First-principles data

When [Al(C6H6NO6)(H2O)2] in water (octahedral, singlet, ligand bound by 1 amine N and 3 carboxyl O; ligand, in any protonation state: nitrilotriacetate) is calculated with ωB97M-V/SMD//B3LYP-D4 with no outer waters, the lowest aluminum–carboxyl oxygen Wiberg bond order is 0.42, the highest Al–O(carboxyl) Wiberg bond order is 0.43, the ligand amine N–Al Wiberg bond order is 0.29, the smallest WBI between Al and a coordinated water molecule is 0.34 and the largest Al–O(water) Wiberg bond index is 0.37.